DFT results

At the vdW-DF-cx level, BaPbHf2O6 (Pmm2) (sheared by +2.25% between the [001] and [010] axes) shows a calculated band gap of 3.5 eV.
According to TM, KBaHgBi (F-43m) has a hole mass (harmonic mean over directions) of 0.392 m_e.
At the HSE06 level, BaSrFe2O6 (P4/mmm) shows a largest spin moment on one atom of 3.735 μB.
According to GFN1-xTB (tight binding), TiPt7 (I4/mmm) (+0.5% biaxial strain in the (001) plane) has an energy relative to the unstrained cell of 0.115 meV/atom and a mean in-plane stress, positive in tension of 0.667 GPa.